Q: What does GGA-PBE give for NiCu2 in C2/m?
A: The mean distance from the Ni site to its 12 nearest neighbours is 2.535 Å.

Q: What does LDA give for AgNi5Sn2 in Pm?
A: The mean distance from the Ni site to its 12 nearest neighbours is 2.628 Å.